Simulation summary

WPt2 (Immm); EAM (force field); mean atomic volume: 16 Å3/atom
Ta4C2PS (P-6m2); r²SCAN; mean atomic volume: 14 Å3/atom
TaMo4W (Amm2); r²SCAN; mean atomic volume: 16 Å3/atom
MgZnSi2SbP3 (P1); r²SCAN; mean atomic volume: 22 Å3/atom
CaSnF6 (Fm-3m); r²SCAN; mean atomic volume: 19 Å3/atom
Ba2MgAs2 (Cmc21); MACE-MPA-0 (machine-learned potential); mean atomic volume: 33 Å3/atom
Zr6NiGa2 (P-62m), at 6 GPa; r²SCAN; mean atomic volume: 19 Å3/atom
WMoS3Te (P3m1); r2SCAN+D3(BJ); mean atomic volume: 20 Å3/atom
MoWSi4 (Cmmm); r2SCAN+SOC; mean atomic volume: 13 Å3/atom
MgAl2GeN4 (I-4); AM05; mean atomic volume: 11 Å3/atom
Cd3Zn2S5 (R3m); GGA-PBEsol; mean atomic volume: 22 Å3/atom
BaSiO3 (R-3m), -3% uniaxial strain along [1-100]; AM05; mean atomic volume: 12 Å3/atom
IrRhPt4Al4 (C2/m); MACE-MPA-0 (machine-learned potential); mean atomic volume: 15 Å3/atom
ScAgSiSn (Pmmm); HSE; mean atomic volume: 19 Å3/atom
Sn3Si2C3 (Fmm2); vdW-DF2; mean atomic volume: 20 Å3/atom
In2GaAlP4 (Cm), -3.6% biaxial strain in the (100) plane; GGA-PBEsol; mean atomic volume: 22 Å3/atom
Rb2MgI2Cl2 (I4/mmm); r²SCAN; mean atomic volume: 40 Å3/atom
MoAl2Cu (Pmmm); r2SCAN+SOC; mean atomic volume: 14 Å3/atom
Ni6GeAs (P4/mmm); GGA-PBEsol; mean atomic volume: 11 Å3/atom
ScAuZnIn (F-43m); LDA; mean atomic volume: 17 Å3/atom
InScY4Sb6 (Cm); r2SCAN+SOC; mean atomic volume: 36 Å3/atom
NiCu (Pm-3m); OFR2; mean atomic volume: 11 Å3/atom
HfSn2GeO8 (Cmmm); r²SCAN; mean atomic volume: 11 Å3/atom
InGaAl2Sb3As (Cm); GGA-PBEsol; mean atomic volume: 23 Å3/atom